DFT results

Mn-Co-Zn compound MnCo2Zn (Fm-3m) by OFR2 → density of states within about 0.2 eV of the Fermi level 0.926 states/eV per atom, mean Fermi velocity 1.821 10⁵ m/s, spin polarisation near the Fermi level 52.14 %, largest spin moment on one atom 2.468 μB
Ag-Ni-Sn compound Ag2NiSn (P4/nmm) by HSE06 hybrid DFT (remark: doubtful: it relaxed to a cell whose proportions differ from the given one's by over 8%) → bulk modulus 102 GPa